First-principles data

evGW0 from r2SCAN run on magnesium tin oxide Mg2Sn3O8 (P63mc) finished: Eg^dir (evGW₀) = 4.96 eV